First-principles data

## Ti3Co2PtGe3 [R32]
RPA@PBEsol results
remark: doubtful: it includes the strain energy of another functional's geometry
energy of mixing from TiPtGe and TiCoGe in the P-6m2 structure: 3.470 meV/atom